Computed values

compound & space group & theory & total magnetic moment per atom [Bohr magnetons per atom] \\
\hline
Ni15Zn4Sn & P4/mmm & r2SCAN & 0.31 \\
cubic FeGaRuV & F-43m & r2SCAN & 0.00 \\
tetragonal CoFeRh$_{6}$ & P4/mmm & r2SCAN & 1.01 \\
monoclinic Fe$_{2}$Ni$_{2}$Pd$_{3}$ & C2/m & r2SCAN & 1.26 \\